{"formula": "BiAuOTe", "sg": "Cmme", "case": "at 4.5 GPa", "xc": "MS2", "mean density of states in a window of roughly ±0.2 eV centred on EF [states/eV per atom]": 0.022}
{"formula": "Pd6TaSb", "sg": "P4/mmm", "xc": "r2SCAN meta-GGA", "mean density of states in a window of roughly ±0.2 eV centred on EF [states/eV per atom]": 0.438}
{"formula": "ZnCuTiGe", "sg": "Pmmm", "xc": "r2SCAN meta-GGA", "mean density of states in a window of roughly ±0.2 eV centred on EF [states/eV per atom]": 0.344, "mean carrier speed at the Fermi energy [10⁵ m/s]": 5.622}
{"formula": "GaRhLa", "sg": "C2/m", "xc": "r2SCAN meta-GGA", "mean density of states in a window of roughly ±0.2 eV centred on EF [states/eV per atom]": 0.575, "Drude plasma energy ħω_p averaged over directions [eV]": 3.983, "orientationally averaged ρλ figure of merit [10⁻¹⁶ Ω m²]": 15.63}
{"formula": "Ag2InAu", "sg": "P4mm", "case": "lattice parameters set to AuInSn2 values", "xc": "HSE06 hybrid DFT", "mean density of states in a window of roughly ±0.2 eV centred on EF [states/eV per atom]": 0.310}
{"formula": "HfPt5Al4", "sg": "P4/mmm", "xc": "r2SCAN meta-GGA", "mean density of states in a window of roughly ±0.2 eV centred on EF [states/eV per atom]": 0.400}
{"formula": "FeRh2Hf", "sg": "P4/mmm", "xc": "DFT (PBEsol)", "remark": "not the ground state", "mean density of states in a window of roughly ±0.2 eV centred on EF [states/eV per atom]": 1.079, "mean carrier speed at the Fermi energy [10⁵ m/s]": 2.977, "spin polarization near EF [%]": -50.47, "maximum atom-resolved spin moment [Bohr magnetons]": 2.899}
{"formula": "NbTiSe4", "sg": "P2/m", "case": "+2% biaxial strain parallel to (001)", "xc": "DFT-LDA", "mean density of states in a window of roughly ±0.2 eV centred on EF [states/eV per atom]": 0.522, "E(ε) − E(0) [meV atom⁻¹]": 8.158, "average in-plane stress (σxx + σyy)/2 (tensile > 0) [GPa]": 3.103}
{"formula": "ScSi", "sg": "Pnma", "xc": "r2SCAN-L", "mean density of states in a window of roughly ±0.2 eV centred on EF [states/eV per atom]": 0.480}
{"formula": "ZnPt2Au", "sg": "I-4m2", "case": "-3% biaxial strain parallel to (001)", "xc": "HSE06 hybrid DFT", "mean density of states in a window of roughly ±0.2 eV centred on EF [states/eV per atom]": 0.428, "mean carrier speed at the Fermi energy [10⁵ m/s]": 6.338, "E(ε) − E(0) [meV atom⁻¹]": 13.23, "average in-plane stress (σxx + σyy)/2 (tensile > 0) [GPa]": -5.020}
{"formula": "Hf2N", "sg": "P-3m1", "xc": "WC", "mean density of states in a window of roughly ±0.2 eV centred on EF [states/eV per atom]": 0.812, "mean carrier speed at the Fermi energy [10⁵ m/s]": 3.044}
{"formula": "LiMg5", "sg": "P-62m", "xc": "DFT (PBEsol)", "mean density of states in a window of roughly ±0.2 eV centred on EF [states/eV per atom]": 0.344, "Drude plasma energy ħω_p averaged over directions [eV]": 6.140, "ħω_p,ab [eV]": 5.935, "unscreened plasma frequency along c [eV]": 6.530, "orientationally averaged ρλ figure of merit [10⁻¹⁶ Ω m²]": 12.71, "ab-plane ρ × λ [10⁻¹⁶ Ω m²]": 13.59}
{"formula": "InV3", "sg": "Pm-3n", "xc": "AM05", "mean density of states in a window of roughly ±0.2 eV centred on EF [states/eV per atom]": 1.948}
{"formula": "AuMo", "sg": "Cmme", "case": "lattice parameters set to NbAu values", "xc": "DFT (PBEsol)", "remark": "doubtful", "mean density of states in a window of roughly ±0.2 eV centred on EF [states/eV per atom]": 0.842}
{"formula": "InNi6Ta", "sg": "P-6m2", "xc": "DFT (PBEsol)", "mean density of states in a window of roughly ±0.2 eV centred on EF [states/eV per atom]": 0.436, "Hill-averaged shear modulus GH [GPa]": 80.37, "E_VRH [GPa]": 214.3, "C11 [GPa]": 335.4, "C12 [GPa]": 164.8, "C13 [GPa]": 136.3}
{"formula": "ZnPt3CaSr", "sg": "R3m", "case": "at 15 GPa", "xc": "rMS-RPBEl", "mean density of states in a window of roughly ±0.2 eV centred on EF [states/eV per atom]": 0.252}
{"formula": "GaB2Sb3", "sg": "P3m1", "xc": "SCAN", "mean density of states in a window of roughly ±0.2 eV centred on EF [states/eV per atom]": 0.079}
{"formula": "CuSiAsSe", "sg": "R3m", "xc": "HLE17", "mean density of states in a window of roughly ±0.2 eV centred on EF [states/eV per atom]": 0.045}
{"formula": "Ru2TaSb", "sg": "P4/mmm", "case": "lattice parameters set to HfRu2Sb values", "xc": "HSE06 hybrid DFT", "mean density of states in a window of roughly ±0.2 eV centred on EF [states/eV per atom]": 0.637, "mean carrier speed at the Fermi energy [10⁵ m/s]": 4.450}
{"formula": "TiMoSiGe3", "sg": "C2", "xc": "r2SCAN meta-GGA", "mean density of states in a window of roughly ±0.2 eV centred on EF [states/eV per atom]": 0.401}
{"formula": "GaZnAu2Pb", "sg": "P3m1", "xc": "HSE06 hybrid DFT", "mean density of states in a window of roughly ±0.2 eV centred on EF [states/eV per atom]": 0.347}
{"formula": "AlCuZn2", "sg": "Cmmm", "xc": "DFT (PBEsol)", "mean density of states in a window of roughly ±0.2 eV centred on EF [states/eV per atom]": 0.288, "mean carrier speed at the Fermi energy [10⁵ m/s]": 10.30, "Hill-averaged shear modulus GH [GPa]": 29.57, "E_VRH [GPa]": 80.89, "Drude plasma energy ħω_p averaged over directions [eV]": 8.693, "orientationally averaged ρλ figure of merit [10⁻¹⁶ Ω m²]": 7.732}
{"formula": "Si3C", "sg": "Pmn2_1", "case": "-1.5% (100) biaxial strain, out-of-plane dimension fixed", "xc": "GFN1-xTB (tight binding)", "mean density of states in a window of roughly ±0.2 eV centred on EF [states/eV per atom]": 0.042, "E(ε) − E(0) [meV atom⁻¹]": 7.351, "average in-plane stress (σxx + σyy)/2 (tensile > 0) [GPa]": -5.086}
{"formula": "PtRhTi2Si2", "sg": "P-6m2", "case": "lattice parameters set to Ti2RhPtGa2 values", "xc": "DFT (PBEsol)", "mean density of states in a window of roughly ±0.2 eV centred on EF [states/eV per atom]": 0.611}